Computed values

HfSnS2Se2, freestanding sheet, uniaxial strain ε_xx = +1.5%, x ∥ shortest lattice vector / HSEsol / theoretical band gap 0.33 eV
Fe2PtNi intermetallic in P3m1, lattice fixed to that of Ru2PtNi / LDA / theoretical band gap 0.00 eV
Si2N2O in Cmc21, -1.5% biaxial strain in the (010) plane / GGA-PBE / theoretical band gap 5.18 eV
Co3Au3Al2 intermetallic in Fmmm / GGA-PBE / density of states within about 0.2 eV of the Fermi level 0.840 states/eV per atom / spin polarisation near the Fermi level -68.04 % / largest spin moment on one atom 1.215 μB
hcp Y in P63/mmc, +2.4% biaxial strain in the (0001) plane / GGA-PBEsol / lattice constant a 3.679 Å / lattice constant c 5.518 Å / density 4.564 g/cm³ / mean distance to the nearest neighbour 3.482 Å / shortest distance from Y to its first shell of neighbours 3.482 Å / longest distance from Y to its first shell of neighbours 3.679 Å; vs observed: unstrained Y (P63/mmc): density = 4.47 g/cm³; unstrained Y (hexagonal, P63/mmc): a = 3.65, c = 5.73 Å
Sr2ZrSnO6 in Amm2, at 2 GPa / GGA-PBEsol / theoretical smallest direct gap 3.084 eV
Ni3Pt intermetallic in Fm-3m / GGA-PBE / volume 12.3 Å³/atom
CsCl-type MnPd, +1.5% biaxial (001) strain at constant perpendicular cell length / SevenNet-l3i5 (machine-learned potential) / energy relative to the unstrained cell 5.344 meV/atom / mean in-plane stress, positive in tension 3.588 GPa
elpasolite CLLC, at 3 GPa / GGA-PBE / lattice constant a 10.42 Å / density 3.662 g/cm³ / mean distance to the nearest neighbour 2.748 Å / shortest distance from La to its first shell of neighbours 2.730 Å / longest distance from La to its first shell of neighbours 2.730 Å / change in volume -11.28 %; vs observed: Cs2LiLaCl6 (elpasolite (cubic K2NaAlF6 type), Fm-3m) at ambient pressure: a = 10.724 Å (powder X-ray diffraction); Cs2LiLaCl6 (elpasolite, Fm-3m): density = 3.3 g/cm³ (single crystal, Ce-doped)
sodium gallium zirconium oxide NaGaZr2O6 in P4/mmm / GGA-PBEsol / density 4.538 g/cm³ / mean distance to the nearest neighbour 2.194 Å / lattice constant a 4.073 Å / lattice constant c 8.188 Å / mean distance from the Ga site to its 12 nearest neighbours 2.744 Å
hafnium zirconium titanium oxide Hf2ZrTiO8 in Pm, -2.4% biaxial (001) strain at constant perpendicular cell length / PET-MAD-S 1.6 (machine-learned potential) / energy relative to the unstrained cell 15.53 meV/atom / mean in-plane stress, positive in tension -9.883 GPa
gamma′-Ni3Ga / r²SCAN / lowest optical phonon at the zone centre (negative if imaginary) 183.5 cm⁻¹